At the MS-PBEl level, cubic ZnSiO3 [#221] shows a ΔE_f of -1.62 eV atom⁻¹. In the lab, ZnSiO3 (orthorhombic, Pbca) shows a formation enthalpy of -1232 kJ/mol. At the r2SCAN level, tetragonal Ru2GeZn [#123] shows a ΔE_f of -0.11 eV atom⁻¹. At the PET-OMAD-S+D3(BJ) (machine-learned potential) level, tetragonal Mg2AgAlS4 [#121] shows a ΔE_f of -1.16 eV atom⁻¹. At the r2SCAN level, tetragonal InGa2Sb3 [#119] shows a ΔE_f of -0.22 eV atom⁻¹. At the RPA@r²SCAN level, orthorhombic IrAl2 [#71] (remark: doubtful: it includes the strain energy of another functional's geometry) shows a ΔE_f of -0.78 eV atom⁻¹. At the MS-PBEl level, hexagonal MoAlB4 [#191] shows a ΔE_f of -0.16 eV atom⁻¹. According to r2SCAN, Sc2InAlN4 [P4mm] has a ΔE_f of -1.33 eV atom⁻¹. At the r²SCAN+D3(BJ) level, cubic La2CuSi [#225] shows a ΔE_f of -0.40 eV atom⁻¹. At the PET-OMat-S (machine-learned potential) level, monoclinic ordered In0.5Ga0.5As0.25P0.5Sb0.25 [#3] shows a ΔE_f of -0.21 eV atom⁻¹. At the PBEsol level, TiHf3S5Se3 [P3m1] (remark: doubtful: it includes the strain energy of another functional's geometry) shows a ΔE_f of -1.47 eV atom⁻¹. At the PET-OMAD-S (machine-learned potential) level, tetragonal ordered NaAgBr1.5I0.5 [#123] shows a ΔE_f of -0.93 eV atom⁻¹. At the rSCAN level, tetragonal ZrSnO4 [#119] (remark: doubtful: it includes the strain energy of another functional's geometry) shows a ΔE_f of -2.76 eV atom⁻¹. At the HSE06 level, MoRu3 [P63/mmc] (remark: doubtful: it includes the strain energy of another functional's geometry) shows a ΔE_f of -0.06 eV atom⁻¹. At the BEEF-vdW level, monoclinic ordered In0.75Al0.25P0.5Sb0.5 [#6] shows a ΔE_f of -0.18 eV atom⁻¹. At the PBEsol level, orthorhombic ordered BaMgAl0.5Ga2.5 [#21] (remark: doubtful: it relaxed to a cell whose proportions differ from the given one's by over 8%) shows a ΔE_f of -0.40 eV atom⁻¹. At the r2SCAN level, rhombohedral HgPb4S5 [#166] shows a ΔE_f of -0.56 eV atom⁻¹. At the LDA level, rhombohedral ordered Sn2.5Si1.5C [#160] (remark: doubtful: it includes the strain energy of another functional's geometry) shows a ΔE_f of 0.52 eV atom⁻¹. At the PBEsol level, La4Pb3SiO4 [I4mm] shows a ΔE_f of -2.10 eV atom⁻¹. At the HSE06 level, monoclinic ordered AlP0.5Sb0.5 [#12] shows a ΔE_f of -0.17 eV atom⁻¹. According to SCAN+rVV10, orthorhombic Sc2Al2AsS3 [#44] has a ΔE_f of -1.22 eV atom⁻¹. At the r2SCAN level, orthorhombic CaInAuAl [#36] shows a ΔE_f of -0.62 eV atom⁻¹. At the WC level, tetragonal BaYSb [#129] shows a ΔE_f of -0.89 eV atom⁻¹. At the r2SCAN level, rhombohedral MoO3 [#167] shows a ΔE_f of -1.96 eV atom⁻¹. As measured, MoO3 (orthorhombic MoO3 type, Pnma) has a formation enthalpy of -180.3 kcal/mol (298 K). At the MACE-MPA-0 (machine-learned potential) level, tetragonal WNi2Al [#123] shows a ΔE_f of -0.30 eV atom⁻¹.